Simulation summary

Ca3Ni4P4 (Immm)
functional: r2SCAN meta-GGA
ħω_p: 3.58 eV
rms electron group velocity at EF: 3.74 ×10⁵ m/s
ρ·λ: 15.0 ×10⁻¹⁶ Ω m²
smallest principal plasma frequency: 3.21 eV
maximum Drude plasma frequency: 4.19 eV
ρλ product along the best axis: 11.3 ×10⁻¹⁶ Ω m²

YPdGa3 (#62)
functional: r2SCAN meta-GGA
ħω_p: 3.86 eV
rms electron group velocity at EF: 5.43 ×10⁵ m/s
ρ·λ: 18.7 ×10⁻¹⁶ Ω m²
smallest principal plasma frequency: 2.64 eV
maximum Drude plasma frequency: 5.19 eV
ρλ product along the best axis: 10.8 ×10⁻¹⁶ Ω m²

Hf2Rh2Au (#127)
functional: r2SCAN meta-GGA
ħω_p: 3.52 eV
rms electron group velocity at EF: 3.70 ×10⁵ m/s
ρ·λ: 16.3 ×10⁻¹⁶ Ω m²
smallest principal plasma frequency: 2.70 eV
maximum Drude plasma frequency: 3.87 eV
ρλ product along the best axis: 14.1 ×10⁻¹⁶ Ω m²

EuAuP (#194)
functional: r2SCAN meta-GGA
ħω_p: 1.59 eV
rms electron group velocity at EF: 3.32 ×10⁵ m/s
ρ·λ: 67.1 ×10⁻¹⁶ Ω m²
smallest principal plasma frequency: 1.11 eV
maximum Drude plasma frequency: 1.78 eV
ρλ product along the best axis: 54.6 ×10⁻¹⁶ Ω m²

Ba2Au2Sn (#15)
functional: r2SCAN meta-GGA
ħω_p: 1.79 eV
rms electron group velocity at EF: 4.28 ×10⁵ m/s
ρ·λ: 72.0 ×10⁻¹⁶ Ω m²
smallest principal plasma frequency: 1.24 eV
maximum Drude plasma frequency: 2.50 eV
ρλ product along the best axis: 38.9 ×10⁻¹⁶ Ω m²

ScHfAu (P4mm)
functional: r2SCAN meta-GGA
ħω_p: 3.26 eV
rms electron group velocity at EF: 3.58 ×10⁵ m/s
ρ·λ: 18.0 ×10⁻¹⁶ Ω m²
smallest principal plasma frequency: 1.40 eV
maximum Drude plasma frequency: 3.87 eV
ρλ product along the best axis: 13.0 ×10⁻¹⁶ Ω m²

Au4ZnGa2 (#166)
functional: r2SCAN meta-GGA
ħω_p: 7.77 eV
rms electron group velocity at EF: 12.5 ×10⁵ m/s
ρ·λ: 10.4 ×10⁻¹⁶ Ω m²
smallest principal plasma frequency: 7.32 eV
maximum Drude plasma frequency: 7.98 eV
ρλ product along the best axis: 9.85 ×10⁻¹⁶ Ω m²

Sc4BiS2 (#63)
functional: r2SCAN meta-GGA
ħω_p: 2.10 eV
rms electron group velocity at EF: 3.09 ×10⁵ m/s
ρ·λ: 35.6 ×10⁻¹⁶ Ω m²
smallest principal plasma frequency: 1.77 eV
maximum Drude plasma frequency: 2.42 eV
ρλ product along the best axis: 27.3 ×10⁻¹⁶ Ω m²

Y6As2P3Se (C2/m)
functional: r2SCAN meta-GGA
ħω_p: 3.29 eV
rms electron group velocity at EF: 7.76 ×10⁵ m/s
ρ·λ: 36.4 ×10⁻¹⁶ Ω m²
smallest principal plasma frequency: 2.85 eV
maximum Drude plasma frequency: 3.60 eV
ρλ product along the best axis: 31.6 ×10⁻¹⁶ Ω m²

Sr6In2Ga (#69)
functional: r2SCAN meta-GGA
ħω_p: 3.70 eV
rms electron group velocity at EF: 5.29 ×10⁵ m/s
ρ·λ: 20.6 ×10⁻¹⁶ Ω m²
smallest principal plasma frequency: 3.61 eV
maximum Drude plasma frequency: 3.78 eV
ρλ product along the best axis: 17.8 ×10⁻¹⁶ Ω m²

Ti5RhPt4 (#123)
functional: r2SCAN meta-GGA
ħω_p: 4.59 eV
rms electron group velocity at EF: 4.24 ×10⁵ m/s
ρ·λ: 10.7 ×10⁻¹⁶ Ω m²
smallest principal plasma frequency: 4.19 eV
maximum Drude plasma frequency: 4.77 eV
ρλ product along the best axis: 9.70 ×10⁻¹⁶ Ω m²

MgCu7 (Fm-3m)
functional: r2SCAN meta-GGA
ħω_p: 8.33 eV
rms electron group velocity at EF: 10.4 ×10⁵ m/s
ρ·λ: 7.69 ×10⁻¹⁶ Ω m²

BaCaZn2 (#38)
functional: r2SCAN meta-GGA
ħω_p: 3.41 eV
rms electron group velocity at EF: 4.41 ×10⁵ m/s
ρ·λ: 20.9 ×10⁻¹⁶ Ω m²
smallest principal plasma frequency: 1.78 eV
maximum Drude plasma frequency: 4.02 eV
ρλ product along the best axis: 14.3 ×10⁻¹⁶ Ω m²

Zr6PtZn5 (#71)
functional: r2SCAN meta-GGA
ħω_p: 2.38 eV
rms electron group velocity at EF: 2.46 ×10⁵ m/s
ρ·λ: 23.1 ×10⁻¹⁶ Ω m²
smallest principal plasma frequency: 1.94 eV
maximum Drude plasma frequency: 2.73 eV
ρλ product along the best axis: 18.3 ×10⁻¹⁶ Ω m²

CuIn3Ga3Ge2 (#189)
functional: r2SCAN meta-GGA
ħω_p: 6.97 eV
rms electron group velocity at EF: 9.83 ×10⁵ m/s
ρ·λ: 10.5 ×10⁻¹⁶ Ω m²
smallest principal plasma frequency: 6.96 eV
maximum Drude plasma frequency: 6.99 eV
ρλ product along the best axis: 10.4 ×10⁻¹⁶ Ω m²

Y4SiS3 (#221)
functional: r2SCAN meta-GGA
ħω_p: 4.34 eV
rms electron group velocity at EF: 7.28 ×10⁵ m/s
ρ·λ: 19.4 ×10⁻¹⁶ Ω m²

Mg3Ga4Al4 (#71)
functional: r2SCAN meta-GGA
ħω_p: 5.67 eV
rms electron group velocity at EF: 8.59 ×10⁵ m/s
ρ·λ: 13.9 ×10⁻¹⁶ Ω m²
smallest principal plasma frequency: 4.95 eV
maximum Drude plasma frequency: 6.45 eV
ρλ product along the best axis: 11.1 ×10⁻¹⁶ Ω m²

SrAg6Sb2 (#123)
functional: r2SCAN meta-GGA
ħω_p: 5.07 eV
rms electron group velocity at EF: 8.90 ×10⁵ m/s
ρ·λ: 18.1 ×10⁻¹⁶ Ω m²
smallest principal plasma frequency: 4.59 eV
maximum Drude plasma frequency: 5.93 eV
ρλ product along the best axis: 14.8 ×10⁻¹⁶ Ω m²

Bi2Sn3Te6 (#160)
functional: r²SCAN+rVV10
ħω_p: 1.01 eV
rms electron group velocity at EF: 3.66 ×10⁵ m/s
ρ·λ: 194 ×10⁻¹⁶ Ω m²
smallest principal plasma frequency: 0.62 eV
maximum Drude plasma frequency: 1.16 eV
ρλ product along the best axis: 149 ×10⁻¹⁶ Ω m²

Mg3Ni2Si3 (Cmcm)
functional: r2SCAN meta-GGA
ħω_p: 4.75 eV
rms electron group velocity at EF: 6.20 ×10⁵ m/s
ρ·λ: 14.2 ×10⁻¹⁶ Ω m²
smallest principal plasma frequency: 4.03 eV
maximum Drude plasma frequency: 5.56 eV
ρλ product along the best axis: 11.2 ×10⁻¹⁶ Ω m²

Fe5Ir (#123)
functional: r2SCAN meta-GGA
ħω_p: 5.31 eV
rms electron group velocity at EF: 5.43 ×10⁵ m/s
ρ·λ: 11.1 ×10⁻¹⁶ Ω m²
smallest principal plasma frequency: 5.07 eV
maximum Drude plasma frequency: 5.43 eV
ρλ product along the best axis: 10.1 ×10⁻¹⁶ Ω m²

ZrNi12In3 (P4/mmm)
functional: r2SCAN meta-GGA
ħω_p: 2.90 eV
rms electron group velocity at EF: 2.38 ×10⁵ m/s
ρ·λ: 18.1 ×10⁻¹⁶ Ω m²
smallest principal plasma frequency: 2.26 eV
maximum Drude plasma frequency: 3.18 eV
ρλ product along the best axis: 15.2 ×10⁻¹⁶ Ω m²

BaIr2GaP (#107)
functional: r2SCAN meta-GGA
ħω_p: 2.95 eV
rms electron group velocity at EF: 5.98 ×10⁵ m/s
ρ·λ: 34.4 ×10⁻¹⁶ Ω m²
smallest principal plasma frequency: 2.55 eV
maximum Drude plasma frequency: 3.62 eV
ρλ product along the best axis: 24.9 ×10⁻¹⁶ Ω m²

Ca3MgAu6Ge4 (#44)
functional: r2SCAN meta-GGA
ħω_p: 3.40 eV
rms electron group velocity at EF: 6.42 ×10⁵ m/s
ρ·λ: 29.3 ×10⁻¹⁶ Ω m²
smallest principal plasma frequency: 2.65 eV
maximum Drude plasma frequency: 4.41 eV
ρλ product along the best axis: 17.8 ×10⁻¹⁶ Ω m²